First-principles data

PBEsol (partly with r²SCAN force constants) + T-matrix and Boltzmann transport run on 4H-silicon carbide (space group No. 186), La substituting for Si, 4H polytype, quasi-cubic Si site, q = 0, spin moment 1 μB, isotropic average (remark: the same calculation in r2SCAN missed its lab check; leaves out scattering by the defect's spin or reorientation; from a small supercell, whose images affect the defect strongly; the force constants are rough; sensitive to a small gap between the defect's levels) finished: lattice thermal conductivity κL (300 K, 1e17 defects/cm³) = 419 W/(m·K), κL at room temperature with 1 × 10¹⁸ defects/cm³ = 388 W/(m·K), phononic thermal conductivity at room temperature with 1 × 10¹⁹ defects per cubic centimetre = 280 W/(m·K), lattice thermal conductivity (LTC) with 1 × 10^20 defects/cm^3 at room temperature = 113 W/(m·K)